tetragonal Ti₄RuRh₃ (P4/mmm)
functional: r2SCAN
reflectivity (450 nm): 50 %
reflectivity (550 nm): 47 %
reflectivity (633 nm): 46 %
reflectivity (650 nm): 46 %

orthorhombic Sr₃Au₂In₃ (Cmcm)
functional: r2SCAN
reflectivity (450 nm): 47 %
reflectivity (550 nm): 54 %
reflectivity (633 nm): 57 %
reflectivity (650 nm): 57 %

hexagonal BaPdPtAu₃ (P6̄m2)
functional: r2SCAN
reflectivity (450 nm): 48 %
reflectivity (550 nm): 48 %
reflectivity (633 nm): 53 %
reflectivity (650 nm): 55 %

hexagonal DyCuAl (P6̄2m)
functional: r2SCAN
reflectivity (450 nm): 54 %
reflectivity (550 nm): 53 %
reflectivity (633 nm): 53 %
reflectivity (650 nm): 54 %

Ca2CuZn3 (Fmmm)
functional: r2SCAN
reflectivity (450 nm): 74 %
reflectivity (550 nm): 68 %
reflectivity (633 nm): 68 %
reflectivity (650 nm): 70 %

cubic TiCuZn₂ (F4̄3m)
functional: r2SCAN
reflectivity (450 nm): 37 %
reflectivity (550 nm): 43 %
reflectivity (633 nm): 44 %
reflectivity (650 nm): 45 %

tetragonal La₄YSb₅ (I4/m)
functional: r²SCAN+rVV10
reflectivity (450 nm): 38 %
reflectivity (550 nm): 37 %
reflectivity (633 nm): 36 %
reflectivity (650 nm): 36 %

SrRh12Si6 (R-3m)
functional: r2SCAN
reflectivity (450 nm): 48 %
reflectivity (550 nm): 51 %
reflectivity (633 nm): 50 %
reflectivity (650 nm): 50 %

trigonal ThPtAs (P3m1)
functional: r2SCAN
reflectivity (450 nm): 42 %
reflectivity (550 nm): 43 %
reflectivity (633 nm): 49 %
reflectivity (650 nm): 50 %

trigonal Rb₃Ag₂MgBr₉ (P3̄m1)
functional: r²SCAN+rVV10
reflectivity (450 nm): 2 %
reflectivity (550 nm): 5 %
reflectivity (633 nm): 9 %
reflectivity (650 nm): 8 %

Ca2Mg3Pd2 (C2/m)
functional: r2SCAN
reflectivity (450 nm): 54 %
reflectivity (550 nm): 70 %
reflectivity (633 nm): 79 %
reflectivity (650 nm): 80 %

monoclinic La₈RhAg₂ (C2/m)
functional: r2SCAN
reflectivity (450 nm): 57 %
reflectivity (550 nm): 64 %
reflectivity (633 nm): 66 %
reflectivity (650 nm): 67 %

tetragonal LaCu₂Ga₂ (I4/mmm)
functional: r2SCAN
reflectivity (450 nm): 48 %
reflectivity (550 nm): 55 %
reflectivity (633 nm): 62 %
reflectivity (650 nm): 64 %

cubic La₂Rh₃Bi₂ (I2₁3)
functional: r2SCAN
reflectivity (450 nm): 41 %
reflectivity (550 nm): 44 %
reflectivity (633 nm): 46 %
reflectivity (650 nm): 47 %

Sc2Co3Rh (P63/mmc)
functional: r2SCAN
reflectivity (450 nm): 61 %
reflectivity (550 nm): 56 %
reflectivity (633 nm): 55 %
reflectivity (650 nm): 55 %

tetragonal Sc₅RuAl₄ (P4/mmm)
functional: r2SCAN
reflectivity (450 nm): 51 %
reflectivity (550 nm): 57 %
reflectivity (633 nm): 59 %
reflectivity (650 nm): 59 %